{"formula": "4H-silicon carbide", "sg": "P6₃mc", "case": "complex formed by vanadium incorporated on the Si sublattice and the H interstitial, 4H polytype, charge -2, spin 1, on the quasi-cubic site of Si, about Cs symmetry, nucleus: Si with 4 C at 1.83 to 1.90 Å, 3.16 Å from the atom with the most spin, mean of 3 alike", "xc": "r²SCAN on HSE06 geometries", "remark": "the isotropic part lacks core polarization", "²⁹Si Fermi contact term [MHz]": -18.4, "anisotropic part b of the silicon-29 hyperfine interaction (where A∥ = a + 2b) [MHz]": -0.62}